First-principles data

compound & symmetry & system & functional & remark & result & observed \\
\hline
Au5 Cu3 & #123 & - & r2SCAN & doubtful & lattice constant a 2.834 Å & - \\
Hf1 N4 Zr4 & #87 & - & PBEsol & - & calculated band gap 0.0 eV & - \\
cubic double perovskite strontium aluminum niobate & - & +3% biaxial strain in the (001) plane & PBEsol & - & electron effective mass 0.92 electron masses & - \\
BaAg2ZnSi & Imm2 & - & rev-vdW-DF2 & doubtful: it includes the strain energy of another functional's geometry & formation energy -0.2 eV per atom & - \\
In2Ga3Al2P7 & R3m & - & MACE-MPA-0 (machine-learned potential) & - & elastic constant C44 33.73 GPa; Poisson's ratio (Hill average) 0.290; Vickers hardness (empirical estimate) 5.788 GPa; longitudinal speed of sound in a polycrystal 5.881 km/s; transverse speed of sound in a polycrystal 3.197 km/s; elastic Debye temperature 376.4 K & - \\
Ga1 Hg1 La1 & #194 & on the lattice of LaZnGa & r2SCAN & - & mean distance to the nearest neighbour 2.822 Å; mean distance from the Hg site to its 3 nearest neighbours 2.592 Å & - \\
Mo2Fe3Co & P63/mmc & - & PBEsol & - & volume 12 Å³ per atom & - \\
Ba2 P2 Zn1 & #36 & - & PET-OMAD-S (machine-learned potential) & - & formation energy -0.9 eV per atom & - \\
Ba2 Co1 N1 Pt1 & #123 & at 4 GPa & HISS & - & density of states within about 0.4 eV of the Fermi level 0.060 states/eV per atom; largest spin moment on one atom 1.735 μB & - \\
C$_{20}$H$_8$O$_2$ & #14 & - & r2SCAN+D3(BJ)-ATM & - & formation energy 0.0 eV per atom & - \\
Fe1 Ge1 Sn2 Sr1 & #107 & - & PBEsol+DMFT & - & largest lasting moment of a d shell in the paramagnet 0.952 μB; largest instantaneous moment of a d shell 1.960 μB; mass enhancement of the quasiparticles 1.731 & - \\
Nb1 Pt14 V1 & #44 & - & SevenNet-0 (machine-learned potential) & - & volume 16 Å³ per atom & - \\
Cu1 Pd5 & #189 & - & HSE06 & - & density of states within about 0.2 eV of the Fermi level 1.244 states/eV per atom & - \\
Al1 Fe2 La1 O6 & #123 & - & r2SCAN & - & volume 11 Å³ per atom & - \\
Na2MnF6 & C2/m & on the lattice of Ag2MnF6 & HSE06 & - & largest spin moment on one atom 2.691 μB & - \\
Pd8 Sn3 & #12 & - & HSE06 & - & formation energy -0.7 eV per atom & - \\
Fe1 Mn2 Ni8 Pt1 & #8 & -1.6% biaxial strain in the (100) plane & HSE06 & - & density of states within about 0.4 eV of the Fermi level 0.191 states/eV per atom; spin polarisation near the Fermi level 13.60 %; largest spin moment on one atom 3.879 μB & - \\
Co1 La1 Pt1 Si2 & #129 & no spin & PBEsol & - & lattice constant a 4.147 Å; lattice constant c 9.756 Å; density 8.890 g/cm³; mean distance to the nearest neighbour 2.539 Å & - \\
Heusler FeCo2Ge & Fm-3m & -3% biaxial strain in the (110) plane & PBEsol+SOC & - & calculated band gap 0.0 eV & - \\
CuAu-type copper indium sulfide & - & -1.6% biaxial strain in the (001) plane & evGW0@r2SCAN & - & calculated smallest direct gap 0.613 eV; median energy of the optical transitions 5.043 eV & unstrained CuInS2 (chalcopyrite, I-42d): band gap 1.53 eV (300 K) \\
NbNi & P4/mmm & - & r2SCAN-L & - & formation energy -0.1 eV per atom & NbNi (phase not stated): formation enthalpy -45.2 kJ/mol \\
Hf1 Nb4 Ta3 & #139 & - & PET-OMat-S (machine-learned potential) & - & shear modulus (Hill average) 20.69 GPa; Young's modulus (Hill average) 59.48 GPa; highest zone-centre vibration of the computed cell 179.0 cm⁻¹; energy relative to the P4/mmm order 2.668 meV/atom; Poisson's ratio (Hill average) 0.437; longitudinal speed of sound in a polycrystal 3.910 km/s & - \\
C6 Cl4 Fe2 S6 & #12 & at 2 GPa & HSE06 & - & calculated smallest direct gap 3.026 eV & - \\
MgScAlHfO6 & R3 & on the lattice of MgAlGaHfO6 & PBEsol & - & electron effective mass 1.75 electron masses & - \\